Calculated properties

hybrid DFT (HSE06) gives Cd3Hg3SeTe5 (No. 1) a computed largest spacing between adjacent energy levels near the Fermi level of 0.432 eV and a computed occupied-unoccupied gap of 0.432 eV. r2SCAN+SOC predicts that the (100) surface of ScPtIn2 (I4/mmm) (6.7 Å film) has a computed band gap of 0.00 eV. DFT (r2SCAN) predicts that a neutral Bi vacancy (site 1 of 2) in parkerite-type Ni3Bi2Se2 (28-atom supercell, elemental reference states) has an energy of formation of 0.79 eV. DFT (r2SCAN) gives Sc6Zr2O (No. 12) a density of electronic states g(E) within roughly 0.2 eV on either side of the Fermi level of 1.404 states/eV per atom. DFT (PBEsol) predicts that CsVCl6 (No. 216) has a Poisson's ratio (Voigt–Reuss–Hill average) of 0.352, a speed of sound (longitudinal, polycrystalline) of 1.804 km s⁻¹, a v_t (polycrystal) of 0.862 km s⁻¹ and a Debye temperature (elastic) of 91.27 K. rMGGAC predicts that NaBa2Ta3O9 (P-3m1) has a density of electronic states g(E) within roughly 0.4 eV on either side of the Fermi level of 0.196 states/eV per atom. r2SCAN+D3(BJ) gives the (100) surface of ScHfIr2 (I4/mmm) (4.4 Å film) a density of electronic states g(E) within roughly 0.2 eV on either side of the Fermi level of 0.623 states/eV per atom. DFT (r2SCAN) predicts that MgLaNiAl(110) (No. 36) (d_slab = 4.0 Å) has a density of electronic states g(E) within roughly 0.2 eV on either side of the Fermi level of 0.831 states/eV per atom. DFT-LDA gives Zr3PtPd2Zn3(10-10) (No. 189) (d_slab = 18.5 Å) a computed band gap of 0.00 eV. DFT-LDA gives a freestanding sheet of LiScI4 (No. 12) (layer count 4) a cleaving energy of 0.19 J/m^2. r2SCAN+SOC predicts that PtTe(101) (No. 131) (d_slab = 3.4 Å) (remark: doubtful) has a density of electronic states g(E) within roughly 0.2 eV on either side of the Fermi level of 0.696 states/eV per atom. DFT (PBEsol) predicts that Ir at the Ru position in CaRuBN (No. 129) (12.5% Ir substitution) has a density of electronic states g(E) within roughly 0.4 eV on either side of the Fermi level of 0.500 states/eV per atom.